First-principles data

We ran HISS on a Ga vacancy near the In₀.₅Ga₀.₅As(110)/Al₂O₃ interface (In₀.₅Ga₀.₅As side of interface 1 (upper (110) face, against Al₂O₃), 1.0 Å deep, coordinated by 3 As + 1 O) (remark: one site in one model; shallow levels aren't counted; the defect moves or rebonds away from this site; includes a wider rearrangement of the stack) and found that its charge state with minimum formation energy at the In₀.₅Ga₀.₅As VBM is 1 e and its stable charge state at the CBM of In₀.₅Ga₀.₅As is -1 e.